{"compound": "gas-phase reaction PbI2 → PbI + I", "method": "PBE0-D3(BJ)", "reactant Pb-I distance to the leaving group [Å]": 2.804, "total Wiberg-Mayer bond index to the leaving ligand": 1.08, "relaxed stretching force constant of the bond being broken [N/m]": 124, "Q_Bader(L), L = leaving ligand, reactant geometry [e]": -0.45, "electronic dissociation energy to unrelaxed fragments [kJ/mol]": 298}